Bi2S3 (#166)
functional: DD-r2SCANH with spin-orbit coupling
DD-r²SCANH Eg(min. direct) − Eg(fundamental): 0.00 eV

InS (#194)
functional: DD-r2SCANH with spin-orbit coupling
DD-r²SCANH Eg(min. direct) − Eg(fundamental): 0.00 eV

SnGa2ZnN4 (#111)
functional: DD-r2SCANH with spin-orbit coupling
DD-r²SCANH Eg(min. direct) − Eg(fundamental): 0.00 eV

wollastonite-2M (CaSiO3)
functional: DD-r2SCANH
DD-r²SCANH Eg(min. direct) − Eg(fundamental): 0.03 eV

As2SeS2 (Pmn21)
functional: DD-r2SCANH with spin-orbit coupling
DD-r²SCANH Eg(min. direct) − Eg(fundamental): 0.15 eV

BeP2 (#15)
functional: DD-r2SCANH
DD-r²SCANH Eg(min. direct) − Eg(fundamental): 0.11 eV

PtS2 (R-3m)
functional: DD-r2SCANH with spin-orbit coupling
DD-r²SCANH Eg(min. direct) − Eg(fundamental): 0.21 eV

TiMgRb3Br9 (#162)
functional: DD-r2SCANH with spin-orbit coupling
DD-r²SCANH Eg(min. direct) − Eg(fundamental): 0.00 eV

Ga2TlKTe3 (#12)
functional: DD-r2SCANH with spin-orbit coupling
DD-r²SCANH Eg(min. direct) − Eg(fundamental): 0.19 eV

SnGe2O6 (#136)
functional: DD-r2SCANH with spin-orbit coupling
DD-r²SCANH Eg(min. direct) − Eg(fundamental): 0.00 eV

TiGeF6 (Cc)
functional: DD-r2SCANH with spin-orbit coupling
DD-r²SCANH Eg(min. direct) − Eg(fundamental): 0.06 eV

SnGeO4 (I41md)
functional: DD-r2SCANH with spin-orbit coupling
DD-r²SCANH Eg(min. direct) − Eg(fundamental): 0.00 eV

Al2MgSe4 (#121)
functional: DD-r2SCANH with spin-orbit coupling
DD-r²SCANH Eg(min. direct) − Eg(fundamental): 0.00 eV